Crystal, Case, Theory, Remark, Result
amorphous InGaZnO4 quenched at 3 K/ps, "O atom (bonded to 2 In, 1 Ga and 1 Zn; 2.57 Å from the defect) at an O vacancy holding one H (charge -1; as H on metal; the missing O was bonded to 1 In, 1 Ga and 1 Zn; nearest metals Ga at 1.6 Å, In at 1.9 Å, Zn at 1.9 Å, Ga at 3.2 Å and In at 3.5 Å)", r2SCAN, "such values missed their lab check; a learned potential made the glass; metals trap two of the electrons, and in HSE06 such forms are almost never as stable as charge +1; includes a lasting rearrangement of the glass", ¹⁷O quadrupole coupling constant (C_Q) 6.03 MHz; EFG tensor asymmetry 0.48
amorphous Ga-Zn mixed oxide with a molar Ga-to-Zn ratio of 1:1, "O atom (bonded to 2 Ga and 2 Zn; 3.71 Å from the defect) at interstitial H (charge -1; as H on metal; nearest metals Ga at 1.6 Å, Zn at 2.2 Å, Ga at 2.5 Å, Zn at 2.9 Å and Zn at 3.0 Å)", LAK on r2SCAN geometries, such values missed their lab check; a learned potential made the glass; usually not the lowest form at this charge, ¹⁷O quadrupole coupling constant (C_Q) 3.27 MHz
a-In–Ga–Zn–O with cation ratio In:Ga:Zn = 2:3:1, "O atom (bonded to 1 In and 2 Ga; 2.76 Å from the defect) at an O vacancy holding one H (charge +1; as H on metal; the missing O was bonded to 2 Ga and 1 Zn; nearest metals Ga at 1.7 Å, Zn at 2.2 Å, Ga at 2.2 Å, Zn at 2.8 Å and Ga at 3.2 Å)", HSE06 on r2SCAN geometries, such values missed their lab check; a learned potential made the glass; includes a lasting rearrangement of the glass, ¹⁷O quadrupole coupling constant (C_Q) 5.03 MHz
amorphous Ga-Zn mixed oxide with a molar Ga-to-Zn ratio of 1:5, "O atom (bonded to 4 Zn; 3.42 Å from the defect) at interstitial H (charge +1; as a hydroxyl; nearest metals Zn at 2.3 Å, Zn at 2.4 Å, Zn at 2.4 Å, Ga at 2.6 Å and Zn at 3.1 Å)", HSE06 on r2SCAN geometries, such values missed their lab check; a learned potential made the glass; includes a lasting rearrangement of the glass, ¹⁷O quadrupole coupling constant (C_Q) -1.75 MHz
amorphous In-Zn mixed oxide with a molar In-to-Zn ratio of 1:5, "O atom (bonded to 4 Zn; 2.90 Å from the defect) at an O vacancy (charge 0; the missing O was bonded to 1 In and 3 Zn; nearest metals Zn at 1.7 Å, Zn at 1.9 Å, Zn at 2.0 Å, In at 2.6 Å and Zn at 3.1 Å)", HSE06 on r2SCAN geometries, such values missed their lab check; a learned potential made the glass; it may ionize in a larger cell, ¹⁷O quadrupole coupling constant (C_Q) 2.96 MHz
amorphous In-Ga oxide (In:Ga = 1:5), "O atom (bonded to 3 In and 1 Ga; to 2 In and 1 Ga without the defect; 2.82 Å from the defect) at interstitial H (charge -1; as a hydroxyl; nearest metals Ga at 2.2 Å, In at 2.6 Å, Ga at 2.8 Å, Ga at 2.8 Å and Ga at 3.1 Å)", LAK on r2SCAN geometries, "such values missed their lab check; a learned potential made the glass; metals trap two of the electrons, and in HSE06 such forms are almost never as stable as charge +1; includes a lasting rearrangement of the glass; the sign means little, as η is near 1", ¹⁷O quadrupole coupling constant (C_Q) -2.56 MHz
amorphous Ga-Zn mixed oxide with a molar Ga-to-Zn ratio of 2:1, "O atom (bonded to 3 Ga; 3.87 Å from the defect) at interstitial H (charge +1; as a hydroxyl; nearest metals Ga at 2.4 Å, Zn at 2.5 Å, Zn at 2.6 Å, Ga at 2.8 Å and Ga at 3.1 Å)", r2SCAN, such values missed their lab check; a learned potential made the glass, ¹⁷O quadrupole coupling constant (C_Q) 6.34 MHz; EFG tensor asymmetry 0.22
amorphous In-Zn mixed oxide with a molar In-to-Zn ratio of 1:2, "O atom (bonded to 2 In and 2 Zn; 3.85 Å from the defect) at interstitial H (charge -1; as a hydroxyl; nearest metals Zn at 2.3 Å, Zn at 2.4 Å, In at 2.8 Å, Zn at 3.0 Å and In at 3.0 Å)", r2SCAN, "such values missed their lab check; a learned potential made the glass; it may ionize in a larger cell; metals trap two of the electrons, and in HSE06 such forms are almost never as stable as charge +1", ¹⁷O quadrupole coupling constant (C_Q) 3.16 MHz; EFG tensor asymmetry 0.46
amorphous In-Ga-Zn oxide (In:Ga:Zn = 1:4:1), "O atom (bonded to 2 Ga and 1 Zn; to 2 Ga and 2 Zn without the defect; 3.04 Å from the defect) at an O vacancy holding one H (charge -1; as H on metal; the missing O was bonded to 1 In, 1 Ga and 1 Zn; nearest metals Zn at 2.2 Å, Ga at 2.2 Å, In at 2.5 Å, Ga at 2.8 Å and Zn at 3.1 Å)", HSE06 on r2SCAN geometries, "such values missed their lab check; a learned potential made the glass; it may ionize in a larger cell; metals trap two of the electrons, and in HSE06 such forms are almost never as stable as charge +1", ¹⁷O quadrupole coupling constant (C_Q) 5.68 MHz
amorphous In-Ga oxide (In:Ga = 2:1), "O atom (bonded to 2 In and 1 Ga; to 2 In and 2 Ga without the defect; 3.40 Å from the defect) at interstitial H (charge -1; as a hydroxyl; nearest metals In at 2.8 Å, In at 2.9 Å, Ga at 2.9 Å, In at 3.0 Å and In at 3.1 Å)", LAK on r2SCAN geometries, "such values missed their lab check; a learned potential made the glass; metals trap two of the electrons, and in HSE06 such forms are almost never as stable as charge +1; includes a lasting rearrangement of the glass; the sign means little, as η is near 1", ¹⁷O quadrupole coupling constant (C_Q) -4.40 MHz
amorphous In-Zn mixed oxide with a molar In-to-Zn ratio of 2:1, "O atom (bonded to 3 In; 2.93 Å from the defect) at an O vacancy holding one H (charge +1; as H on metal; the missing O was bonded to 2 In and 2 Zn; nearest metals Zn at 1.8 Å, Zn at 2.0 Å, In at 2.1 Å, In at 3.0 Å and In at 3.7 Å)", LAK on r2SCAN geometries, such values missed their lab check; a learned potential made the glass; includes a lasting rearrangement of the glass, ¹⁷O quadrupole coupling constant (C_Q) 3.84 MHz
amorphous Ga-Zn mixed oxide with a molar Ga-to-Zn ratio of 5:1, "O atom (bonded to 3 Ga; 2.87 Å from the defect) (the higher in coupling of 2 such) at an O vacancy holding one H (charge +1; as H on metal; the missing O was bonded to 3 Ga and 1 Zn; nearest metals Ga at 1.7 Å, Ga at 2.1 Å, Ga at 2.3 Å, Zn at 2.8 Å and Ga at 3.5 Å)", HSE06 on r2SCAN geometries, such values missed their lab check; a learned potential made the glass, ¹⁷O quadrupole coupling constant (C_Q) 6.28 MHz
a-In–Ga–Zn–O with cation ratio In:Ga:Zn = 1:2:1, "O atom (bonded to 1 In and 2 Ga; 3.01 Å from the defect) at an O vacancy holding two H (charge +2; as one H on metal and a hydroxyl; the missing O was bonded to 1 In, 1 Ga and 1 Zn; nearest metals Zn at 1.9 Å, Ga at 2.1 Å, In at 2.9 Å, Ga at 3.3 Å and Ga at 3.3 Å)", LAK on r2SCAN geometries, such values missed their lab check; a learned potential made the glass, ¹⁷O quadrupole coupling constant (C_Q) 5.78 MHz
amorphous In-Ga mixed oxide with a molar In-to-Ga ratio of 1:1, "O atom (neighbours Ga at 2.01 Å (which has 5 O), In at 2.12 Å (5 O), In at 2.16 Å (5 O), In at 2.32 Å (5 O); 2.4 Å from the defect) at an O vacancy (charge +2; the missing O was bonded to 1 In and 2 Ga; nearest metals Ga at 1.9 Å, Ga at 2.1 Å, In at 2.4 Å, In at 3.4 Å and In at 3.6 Å)", r2SCAN, such values missed their lab check; a learned potential made the glass, ¹⁷O quadrupole coupling constant (C_Q) -1.68 MHz; EFG tensor asymmetry 0.71
amorphous In-Ga-Zn oxide (In:Ga:Zn = 2:1:2), "O atom (bonded to 2 In and 1 Ga; 3.24 Å from the defect) at interstitial H (charge -1; as H on metal; nearest metals In at 1.8 Å, In at 2.0 Å, Zn at 2.4 Å, Zn at 2.7 Å and In at 3.2 Å)", r2SCAN, such values missed their lab check; a learned potential made the glass; usually not the lowest form at this charge, ¹⁷O quadrupole coupling constant (C_Q) 5.33 MHz; EFG tensor asymmetry 0.10
a-In–Ga–Zn–O with cation ratio In:Ga:Zn = 3:2:1, "O atom (bonded to 3 In and 1 Ga; 3.15 Å from the defect) at an O vacancy (charge +2; the missing O was bonded to 4 In; nearest metals In at 2.2 Å, In at 2.4 Å, In at 2.5 Å, In at 2.5 Å and In at 3.0 Å)", r2SCAN, such values missed their lab check; a learned potential made the glass, ¹⁷O quadrupole coupling constant (C_Q) -1.98 MHz; EFG tensor asymmetry 0.53
amorphous In-Ga-Zn oxide (In:Ga:Zn = 5:1:6), "O atom (bonded to 2 In and 2 Zn; 3.80 Å from the defect) at interstitial H (charge -1; as H on metal; nearest metals Zn at 1.6 Å, In at 2.0 Å, Zn at 2.4 Å, Zn at 2.6 Å and Zn at 3.2 Å)", HSE06 on r2SCAN geometries, such values missed their lab check; a learned potential made the glass; usually not the lowest form at this charge; includes a lasting rearrangement of the glass, ¹⁷O quadrupole coupling constant (C_Q) 2.72 MHz
amorphous In-Ga oxide (In:Ga = 3:1), "O atom (bonded to 3 In and 1 Ga; 3.34 Å from the defect) at an O vacancy with one H 2.6 Å away (charge -1; as H on metal; the missing O was bonded to 3 In; the metals nearest to the vacant site are In at 1.6 Å, In at 2.2 Å, In at 2.5 Å, In at 2.8 Å and Ga at 3.0 Å)", r2SCAN, "such values missed their lab check; a learned potential made the glass; it may ionize in a larger cell; metals trap two of the electrons, and in HSE06 such forms are almost never as stable as charge +1", ¹⁷O quadrupole coupling constant (C_Q) 1.22 MHz; EFG tensor asymmetry 0.85
a-In–Ga–Zn–O with cation ratio In:Ga:Zn = 2:1:3, "O atom (bonded to 4 Zn; 3.03 Å from the defect) at interstitial H (charge -1; as a hydroxyl; nearest metals Zn at 2.4 Å, Zn at 2.5 Å, Ga at 2.5 Å, In at 2.8 Å and Ga at 3.0 Å)", HSE06 on r2SCAN geometries, "such values missed their lab check; a learned potential made the glass; metals trap two of the electrons, and in HSE06 such forms are almost never as stable as charge +1; includes a lasting rearrangement of the glass", ¹⁷O quadrupole coupling constant (C_Q) 1.74 MHz
amorphous Ga-Zn oxide (Ga:Zn = 1:2), "O atom (bonded to 1 Ga and 3 Zn; 2.93 Å from the defect) at an O vacancy (charge +2; the missing O was bonded to 2 Ga and 2 Zn; nearest metals Zn at 2.1 Å, Ga at 2.2 Å, Ga at 2.5 Å, Zn at 2.6 Å and Zn at 3.1 Å)", r2SCAN, such values missed their lab check; a learned potential made the glass; includes a lasting rearrangement of the glass, ¹⁷O quadrupole coupling constant (C_Q) -2.87 MHz; EFG tensor asymmetry 0.42
a-In–Ga–Zn–O with cation ratio In:Ga:Zn = 10:1:1, "O atom (bonded to 2 In and 1 Ga; 2.81 Å from the defect) at an O vacancy holding two H (charge +2; as one H on metal and a hydroxyl; the missing O was bonded to 2 Ga and 1 Zn; nearest metals Ga at 1.8 Å, Zn at 1.9 Å, Ga at 2.8 Å, Ga at 3.2 Å and In at 3.5 Å)", HSE06 on r2SCAN geometries, such values missed their lab check; a learned potential made the glass, ¹⁷O quadrupole coupling constant (C_Q) 4.01 MHz
amorphous In-Ga mixed oxide with a molar In-to-Ga ratio of 1:2, "O atom (bonded to 1 In and 2 Ga; 3.19 Å from the defect) at an O vacancy holding two H (charge 0; as two H on metals; the missing O was bonded to 3 Ga; nearest metals Ga at 1.9 Å, Ga at 2.3 Å, Ga at 2.7 Å, Ga at 3.0 Å and Ga at 3.3 Å)", LAK on r2SCAN geometries, such values missed their lab check; a learned potential made the glass; includes a lasting rearrangement of the glass, ¹⁷O quadrupole coupling constant (C_Q) 5.61 MHz
amorphous form of In2O3, "O atom (bonded to 4 In; 3.13 Å from the defect) at interstitial H (charge +1; as a hydroxyl; nearest metals In at 2.6 Å, In at 2.7 Å, In at 2.8 Å, In at 2.9 Å and In at 2.9 Å)", HSE06 on r2SCAN geometries, "such values missed their lab check; a learned potential made the glass; the sign means little, as η is near 1", ¹⁷O quadrupole coupling constant (C_Q) -1.82 MHz
a-In–Ga–Zn–O with cation ratio In:Ga:Zn = 3:1:1, "O atom (bonded to 4 In; 3.40 Å from the defect) at an O vacancy (charge +2; the missing O was bonded to 2 In and 1 Ga; nearest metals Ga at 2.1 Å, In at 2.2 Å, In at 2.3 Å, In at 3.1 Å and Zn at 3.4 Å)", LAK on r2SCAN geometries, such values missed their lab check; a learned potential made the glass, ¹⁷O quadrupole coupling constant (C_Q) 2.68 MHz
amorphous In-Ga-Zn oxide (In:Ga:Zn = 2:1:1), "O atom (bonded to 1 Ga and 2 Zn; 3.57 Å from the defect) at interstitial H (charge -1; as a hydroxyl; nearest metals Zn at 2.4 Å, Zn at 2.4 Å, Ga at 2.8 Å, In at 2.9 Å and Ga at 3.0 Å)", LAK on r2SCAN geometries, "such values missed their lab check; a learned potential made the glass; it may ionize in a larger cell; metals trap two of the electrons, and in HSE06 such forms are almost never as stable as charge +1", ¹⁷O quadrupole coupling constant (C_Q) 3.72 MHz
amorphous In-Ga-Zn oxide (In:Ga:Zn = 1:3:6), "O atom (of a hydroxyl; neighbours Ga at 1.96 Å (which has 5 O), Zn at 2.00 Å (4 O); H at 0.976 Å; 0.98 Å from the defect) at interstitial H (charge +1; as a hydroxyl; nearest metals Ga at 2.4 Å, Zn at 2.6 Å, Zn at 2.6 Å, Ga at 2.8 Å and Zn at 3.1 Å)", LAK on r2SCAN geometries, such values missed their lab check; a learned potential made the glass, ¹⁷O quadrupole coupling constant (C_Q) -6.04 MHz; EFG tensor asymmetry 0.50
amorphous In-Ga-Zn oxide (In:Ga:Zn = 5:1:3), "O atom (bonded to 3 In and 1 Zn at 2.04 to 2.50 Å), defect-free, quenched sample 5", r2SCAN, such values missed their lab check; a learned potential made the glass, ¹⁷O quadrupole coupling constant (C_Q) 3.67 MHz; EFG tensor asymmetry 0.83
amorphous In-Zn mixed oxide with a molar In-to-Zn ratio of 5:1, "O atom (bonded to 3 In; to 4 In without the defect; 2.88 Å from the defect) at an O vacancy holding two H (charge 0; as two H on metals; the missing O was bonded to 2 In and 1 Zn; nearest metals Zn at 2.0 Å, In at 2.2 Å, In at 2.5 Å, Zn at 2.7 Å and In at 3.5 Å)", HSE06 on r2SCAN geometries, such values missed their lab check; a learned potential made the glass; includes a lasting rearrangement of the glass, ¹⁷O quadrupole coupling constant (C_Q) 3.22 MHz
a-In–Ga–Zn–O with cation ratio In:Ga:Zn = 1:3:2, "O atom (bonded to 2 In and 2 Zn; 3.47 Å from the defect) at an O vacancy (charge 0; the missing O was bonded to 1 In, 1 Ga and 2 Zn; nearest metals In at 1.5 Å, Zn at 1.8 Å, Ga at 2.0 Å, Zn at 2.5 Å and Ga at 3.6 Å)", LAK on r2SCAN geometries, such values missed their lab check; a learned potential made the glass, ¹⁷O quadrupole coupling constant (C_Q) 1.83 MHz
amorphous In-Zn oxide (In:Zn = 1:1), "O atom (bonded to 3 In and 1 Zn at 2.10 to 2.34 Å), defect-free, quenched sample 7", HSE06 on r2SCAN geometries, such values missed their lab check; a learned potential made the glass, ¹⁷O quadrupole coupling constant (C_Q) -3.50 MHz